Computed values

Sn7Si [P-43m], Sb substituting for Si, 1 in 4; PBEsol; substitution energy E_sub: -0.14 eV
Cd5ZnSe6 [R3], Bi substituting for Cd (site 2 of 3), 1 in 10; SevenNet-0+D3(BJ) (machine-learned potential); substitution energy E_sub: 0.98 eV
YScIn2N4 [R-3m], substitutional oxygen on the nitrogen site (ON) (next to 3 In and 3 Sc), 1 out of 16; PBE; substitution energy E_sub: -1.87 eV
tetragonal germania, substitutional fluorine on the oxygen site (FO), 1 out of 16; BLYP (remark: doubtful: it includes the strain energy of another functional's geometry); substitution energy E_sub: 0.17 eV
Mo2Se3Te [P3m1], substitutional antimony on the molybdenum site (SbMo) (next to 3 Se and 3 Te), 1 out of 8; PBE+D3(BJ); substitution energy E_sub: 3.90 eV
Nb6BiSb [Pm-3], substitutional indium on the antimony site (InSb), 1 out of 4; r2SCAN; substitution energy E_sub: 1.26 eV
diamond-cubic germanium [Fd-3m], antimony substitutional (SbGe), 1 out of 32; PBE (remark: doubtful: it includes the strain energy of another functional's geometry); substitution energy E_sub: 0.77 eV
Mg2ZnO3 [P3m1], substitutional aluminum on the zinc site (AlZn) (site 1 of 2), 1 out of 6; revPBE (remark: doubtful: it includes the strain energy of another functional's geometry); substitution energy E_sub: -2.02 eV
Pb2SSe [R-3m], substitutional bismuth on the sulfur site (BiS), 1 out of 7; r2SCAN (remark: doubtful: it includes the strain energy of another functional's geometry); substitution energy E_sub: 2.59 eV
Sn4Ge2Se3Te3 [Pm], Bi substituting for Te (site 1 of 3), 1 in 6; r2SCAN; substitution energy E_sub: 0.90 eV
LaRu2Al2B [P4/mmm], substitutional copper on the ruthenium site (CuRu), 1 out of 8; PBE; substitution energy E_sub: 1.74 eV
Ti2ZrN3 [I4/mmm], substitutional niobium on the titanium site (NbTi), 1 out of 10; PET-OMAD-S (machine-learned potential); substitution energy E_sub: 1.31 eV
NaCl-type sodium bromide, substitutional lithium on the sodium site (LiNa), 1 out of 16; PBE+D3(BJ) (remark: doubtful: it includes the strain energy of another functional's geometry); substitution energy E_sub: 0.20 eV
ZrRuO4 [Cmmm], substitutional niobium on the ruthenium site (NbRu), 1 out of 4; PBE; substitution energy E_sub: -5.54 eV
yttrium monoselenide (YSe) [I4/mmm], substitutional iodine on the selenium site (ISe), -2.4% (001) epitaxial strain, dopant fraction 1/16; PBEsol; substitution energy E_sub: 2.67 eV
Si3C [P-4m2], substitutional cobalt on the silicon site (CoSi) (next to 2 C), 1 out of 24; WC (remark: doubtful: it includes the strain energy of another functional's geometry); substitution energy E_sub: -0.75 eV
HfPtS2Te2 [Pm], Se substituting for S (next to 1 Hf and 2 Pt), 1 in 8; rev-vdW-DF2; substitution energy E_sub: 0.22 eV
NiPS [P2_13], substitutional bromine on the sulfur site (BrS), 1 out of 8; LDA (remark: doubtful: it includes the strain energy of another functional's geometry); substitution energy E_sub: 1.38 eV
TaNbCo6 [P4/mmm], substitutional hafnium on the tantalum site (HfTa), 1 out of 4; PBEsol; substitution energy E_sub: 0.02 eV
tellurium (Te) [P3_121], arsenic substitutional (AsTe), 1 out of 27; PET-OMAD-S (machine-learned potential); substitution energy E_sub: 0.00 eV
Ge3Si5 [P1], substitutional aluminum on the germanium site (AlGe) (site 1 of 3), 1 out of 12; PW91 (remark: doubtful: it includes the strain energy of another functional's geometry); substitution energy E_sub: 0.57 eV
Hf2SSe3 [Pm], Sb substituting for Se (site 1 of 3), 1 in 12; rev-vdW-DF2; substitution energy E_sub: 2.62 eV
Ta2TiMoC2 [P3m1], Mn substituting for Ti, 1 in 4; r2SCAN; substitution energy E_sub: 1.38 eV
Mg4SSeTe2 [Pm], substitutional phosphorus on the selenium site (PSe), 1 out of 4; PBE+D3(BJ) (remark: doubtful: it includes the strain energy of another functional's geometry); substitution energy E_sub: 2.73 eV
Ta3CN2 [Cm], substitutional phosphorus on the nitrogen site (PN) (site 1 of 2), 1 out of 12; SevenNet-l3i5 (machine-learned potential); substitution energy E_sub: 2.69 eV
HfZrBr8 [P2], Te substituting for Br (site 2 of 4), 1 in 32; r2SCAN+D3(BJ) (remark: doubtful: it includes the strain energy of another functional's geometry); substitution energy E_sub: 2.75 eV
CdSiN2 [R3m], substitutional copper on the cadmium site (CuCd), 1 out of 7; LDA (remark: doubtful: it includes the strain energy of another functional's geometry); substitution energy E_sub: 0.06 eV
molybdenum (Mo) [Im-3m], magnesium substitutional (MgMo), 1 out of 32; LDA; substitution energy E_sub: 0.63 eV
SnSi2Ge3 [I-4m2], substitutional antimony on the tin site (SbSn), 1 out of 5; PBEsol (remark: doubtful: it includes the strain energy of another functional's geometry); substitution energy E_sub: 0.60 eV
ZrTiS2Se2 [P3m1], substitutional bromine on the sulfur site (BrS) (next to 3 Ti), 1 out of 8; PBE+D3(BJ); substitution energy E_sub: -0.21 eV
In3AsSb2 [Cm], Se substituting for As, 1 in 5; PBE (remark: doubtful); substitution energy E_sub: -0.42 eV
cubic perovskite rubidium zinc fluoride [Pm-3m], substitutional aluminum on the zinc site (AlZn), 1 out of 8; PBE (remark: doubtful: it includes the strain energy of another functional's geometry); substitution energy E_sub: -2.25 eV